amorphous multicomponent oxide with In, Ga and Zn cations in a mole ratio of 2:1:1, In atom (with a share of the trapped electrons; neighbours O at 2.10, 2.17, 2.24 and 2.35 Å; nearest metal In at 2.91 Å; 3.29 Å from the defect) at interstitial H (charge -1; as a hydroxyl; nearest metals Zn at 2.4 Å, Ga at 2.9 Å, In at 2.9 Å, In at 2.9 Å and In at 3.0 Å) | LAK on r²SCAN geometries (remark: such values missed their lab check, which had only other elements; a learned potential made the glass; it may ionize in a larger cell; metals trap two of the electrons, and in HSE06 such forms are almost never as stable as charge +1) | quadrupole coupling C_Q of ¹¹⁵In -130 MHz | field-gradient asymmetry η 0.56
In-Ga-O in the amorphous phase (In:Ga at. ratio 3:1), In atom (bonded to 5 O at 2.05 to 2.23 Å), melt-quench model no. 3, without defects | r²SCAN with semicore states (remark: such values missed their lab check, which had only other elements; a learned potential made the glass) | quadrupole coupling C_Q of ¹¹⁵In 183 MHz
amorphous multicomponent oxide with In, Ga and Zn cations in a mole ratio of 1:1:2, In atom (bonded to 6 O; 3.88 Å from the defect) at interstitial H (charge -1; as H on metal; nearest metals Ga at 1.6 Å, Zn at 2.1 Å, Ga at 2.6 Å, Zn at 2.7 Å and Ga at 3.1 Å) | LAK on r²SCAN geometries (remark: such values missed their lab check, which had only other elements; a learned potential made the glass; usually not the lowest form at this charge) | quadrupole coupling C_Q of ¹¹⁵In 261 MHz
InGaZnO4 in a low-density amorphous state at 5.24 g/cm³, In atom (bonded to 5 O; 2.75 Å from the defect) at interstitial H (charge +1; as a hydroxyl; nearest metals In at 2.6 Å, Zn at 2.6 Å, Ga at 2.7 Å, In at 2.8 Å and Zn at 2.8 Å) | HSE06 on r²SCAN geometries (remark: such values missed their lab check, which had only other elements; a learned potential made the glass) | quadrupole coupling C_Q of ¹¹⁵In -217 MHz
In-Zn-O in the amorphous phase (In:Zn at. ratio 5:1), In atom (bonded to 5 O and 1 H; to 6 O without the defect; 2.03 Å from the defect) at interstitial H (charge -1; as H on metal; nearest metals In at 1.9 Å, In at 2.0 Å, In at 2.7 Å, In at 2.9 Å and In at 3.4 Å) | HSE06 on r²SCAN geometries (remark: such values missed their lab check, which had only other elements; a learned potential made the glass; usually not the lowest form at this charge; includes a lasting rearrangement of the glass) | quadrupole coupling C_Q of ¹¹⁵In -174 MHz
amorphous multicomponent oxide with In, Ga and Zn cations in a mole ratio of 3:1:2, In atom (bonded to 5 O; 3.55 Å from the defect) at interstitial H (charge -1; as H on metal; nearest metals In at 1.7 Å, Ga at 2.9 Å, In at 3.0 Å, In at 3.4 Å and In at 3.4 Å) | LAK on r²SCAN geometries (remark: such values missed their lab check, which had only other elements; a learned potential made the glass; usually not the lowest form at this charge) | quadrupole coupling C_Q of ¹¹⁵In 127 MHz
amorphous In-Ga-Zn oxide (In:Ga:Zn = 1:3:2), In atom (bonded to 5 O; 3.97 Å from the defect) at an O vacancy (charge +2; the missing O was bonded to 3 Ga; nearest metals Ga at 1.9 Å, Ga at 1.9 Å, Ga at 2.4 Å, Zn at 2.7 Å and Zn at 3.1 Å) | r2SCAN meta-GGA (remark: such values missed their lab check, which had only other elements; a learned potential made the glass) | quadrupole coupling C_Q of ¹¹⁵In -136 MHz | field-gradient asymmetry η 0.81
In2O3 with an amorphous structure, In atom (bonded to 5 O at 2.06 to 2.32 Å), melt-quench model no. 3, without defects | r2SCAN meta-GGA (remark: such values missed their lab check, which had only other elements; a learned potential made the glass) | quadrupole coupling C_Q of ¹¹⁵In -184 MHz | field-gradient asymmetry η 0.60
amorphous In-Ga-Zn oxide (In:Ga:Zn = 3:2:1), In atom (bonded to 6 O; 3.83 Å from the defect) at an O vacancy holding one H (charge +1; as H on metal; the missing O was bonded to 2 In and 2 Ga; nearest metals In at 2.0 Å, Ga at 2.3 Å, In at 2.3 Å, Ga at 2.4 Å and In at 2.9 Å) | r2SCAN meta-GGA (remark: such values missed their lab check, which had only other elements; a learned potential made the glass; the sign means little, as η is near 1) | quadrupole coupling C_Q of ¹¹⁵In -335 MHz | field-gradient asymmetry η 1
amorphous multicomponent oxide with In, Ga and Zn cations in a mole ratio of 5:1:3, In atom (bonded to 5 O; 3.11 Å from the defect) at interstitial H (charge -1; as a hydroxyl; nearest metals Zn at 2.6 Å, In at 2.8 Å, In at 2.9 Å, In at 3.1 Å and In at 3.1 Å) | HSE06 on r²SCAN geometries (remark: such values missed their lab check, which had only other elements; a learned potential made the glass; metals trap two of the electrons, and in HSE06 such forms are almost never as stable as charge +1; includes a lasting rearrangement of the glass) | quadrupole coupling C_Q of ¹¹⁵In 403 MHz
amorphous In-Ga-Zn oxide (In:Ga:Zn = 10:1:1), In atom (bonded to 5 O; to 6 O without the defect; 2.29 Å from the defect) at an O vacancy (charge 0; the missing O was bonded to 3 In; nearest metals In at 1.8 Å, In at 2.3 Å, In at 2.3 Å, In at 3.1 Å and In at 3.6 Å) | HSE06 on r²SCAN geometries (remark: such values missed their lab check, which had only other elements; a learned potential made the glass; it may ionize in a larger cell) | quadrupole coupling C_Q of ¹¹⁵In 363 MHz
amorphous multicomponent oxide with In, Ga and Zn cations in a mole ratio of 4:2:3, In atom (bonded to 6 O; 3.86 Å from the defect) at interstitial H (charge -1; as a hydroxyl; nearest metals Zn at 2.3 Å, Ga at 2.5 Å, Zn at 2.6 Å, In at 2.8 Å and Zn at 2.9 Å) | r2SCAN meta-GGA (remark: such values missed their lab check, which had only other elements; a learned potential made the glass; it may ionize in a larger cell; metals trap two of the electrons, and in HSE06 such forms are almost never as stable as charge +1; includes a lasting rearrangement of the glass) | quadrupole coupling C_Q of ¹¹⁵In -172 MHz | field-gradient asymmetry η 0.63
amorphous In-Ga-Zn oxide (In:Ga:Zn = 3:1:1), In atom (bonded to 4 O; to 5 O without the defect; 2.64 Å from the defect) at an O vacancy (charge 0; the missing O was bonded to 2 In and 1 Ga; nearest metals Ga at 1.6 Å, In at 1.9 Å, In at 2.6 Å, In at 3.5 Å and In at 3.7 Å) | HSE06 on r²SCAN geometries (remark: such values missed their lab check, which had only other elements; a learned potential made the glass; it may ionize in a larger cell) | quadrupole coupling C_Q of ¹¹⁵In 412 MHz
amorphous In-Ga-Zn oxide (In:Ga:Zn = 2:3:1), In atom (bonded to 6 O; 2.75 Å from the defect) at interstitial H (charge +1; as a hydroxyl; nearest metals In at 2.7 Å, In at 2.8 Å, In at 2.9 Å, In at 2.9 Å and In at 3.0 Å) | HSE06 on r²SCAN geometries (remark: such values missed their lab check, which had only other elements; a learned potential made the glass; the sign means little, as η is near 1) | quadrupole coupling C_Q of ¹¹⁵In -299 MHz
In-Ga-O in the amorphous phase (In:Ga at. ratio 1:1), In atom (bonded to 6 O at 2.08 to 2.31 Å), melt-quench model no. 3, without defects | HSE06 on r²SCAN geometries (remark: such values missed their lab check, which had only other elements; a learned potential made the glass) | quadrupole coupling C_Q of ¹¹⁵In -156 MHz
amorphous multicomponent oxide with In, Ga and Zn cations in a mole ratio of 4:1:1, In atom (bonded to 6 O at 2.06 to 2.42 Å), melt-quench model no. 4, without defects | HSE06 on r²SCAN geometries (remark: such values missed their lab check, which had only other elements; a learned potential made the glass) | quadrupole coupling C_Q of ¹¹⁵In -346 MHz
amorphous In-Ga oxide (In:Ga = 1:5), In atom (bonded to 5 O; 3.94 Å from the defect) at an O vacancy holding one H (charge +1; as H on metal; the missing O was bonded to 3 Ga; nearest metals Ga at 1.8 Å, Ga at 2.2 Å, Ga at 2.3 Å, Ga at 2.8 Å and Ga at 3.4 Å) | r2SCAN meta-GGA (remark: such values missed their lab check, which had only other elements; a learned potential made the glass) | quadrupole coupling C_Q of ¹¹⁵In -306 MHz | field-gradient asymmetry η 0.47
In-Zn-O in the amorphous phase (In:Zn at. ratio 1:2), In atom (with a share of the trapped electrons; neighbours O at 2.10, 2.15, 2.25 and 2.30 Å; nearest metal In at 2.84 Å; 1.83 Å from the defect) at an O vacancy (charge 0; the missing O was bonded to 4 In; nearest metals In at 1.7 Å, In at 1.8 Å, In at 2.5 Å, Zn at 2.9 Å and In at 2.9 Å) | LAK on r²SCAN geometries (remark: such values missed their lab check, which had only other elements; a learned potential made the glass; includes a lasting rearrangement of the glass) | quadrupole coupling C_Q of ¹¹⁵In 295 MHz | field-gradient asymmetry η 0.26
In-Ga-O in the amorphous phase (In:Ga at. ratio 2:1), In atom (bonded to 6 O; 3.07 Å from the defect) at interstitial H (charge -1; as a hydroxyl; nearest metals In at 2.4 Å, In at 2.6 Å, In at 2.7 Å, In at 2.8 Å and Ga at 3.1 Å) | HSE06 on r²SCAN geometries (remark: such values missed their lab check, which had only other elements; a learned potential made the glass; metals trap two of the electrons, and in HSE06 such forms are almost never as stable as charge +1) | quadrupole coupling C_Q of ¹¹⁵In -212 MHz
amorphous multicomponent oxide with In, Ga and Zn cations in a mole ratio of 5:1:6, In atom (bonded to 5 O; 2.96 Å from the defect) at interstitial H (charge -1; as H on metal; nearest metals Zn at 1.7 Å, In at 2.0 Å, In at 2.8 Å, In at 3.0 Å and Zn at 3.1 Å) | LAK on r²SCAN geometries (remark: such values missed their lab check, which had only other elements; a learned potential made the glass; usually not the lowest form at this charge) | quadrupole coupling C_Q of ¹¹⁵In -161 MHz
In-Ga-O in the amorphous phase (In:Ga at. ratio 1:2), In atom (bonded to 5 O and 1 H; to 5 O without the defect; 2.12 Å from the defect) at an O vacancy holding one H (charge +1; as H on metal; the missing O was bonded to 4 In; nearest metals In at 2.1 Å, In at 2.2 Å, In at 2.3 Å, Ga at 3.3 Å and In at 3.6 Å) | r2SCAN meta-GGA (remark: such values missed their lab check, which had only other elements; a learned potential made the glass) | quadrupole coupling C_Q of ¹¹⁵In 160 MHz | field-gradient asymmetry η 0.82
In-Zn-O in the amorphous phase (In:Zn at. ratio 2:1), In atom (bonded to 5 O; 3.90 Å from the defect) at interstitial H (charge -1; as H on metal; nearest metals Zn at 1.7 Å, In at 2.0 Å, Zn at 2.7 Å, In at 2.8 Å and In at 3.2 Å) | LAK on r²SCAN geometries (remark: such values missed their lab check, which had only other elements; a learned potential made the glass; usually not the lowest form at this charge) | quadrupole coupling C_Q of ¹¹⁵In -201 MHz
amorphous multicomponent oxide with In, Ga and Zn cations in a mole ratio of 2:1:2, In atom (neighbours O at 2.10, 2.19, 2.22, 2.27 and 2.28 Å; H at 1.89 Å; nearest metal In at 3.24 Å; 1.89 Å from the defect) at an O vacancy holding two H (charge 0; as two H on metals; the missing O was bonded to 2 In and 2 Zn; nearest metals In at 2.2 Å, In at 2.2 Å, Zn at 2.6 Å, Zn at 3.1 Å and In at 3.7 Å) | r2SCAN meta-GGA (remark: such values missed their lab check, which had only other elements; a learned potential made the glass; the sign means little, as η is near 1) | quadrupole coupling C_Q of ¹¹⁵In -113 MHz | field-gradient asymmetry η 0.97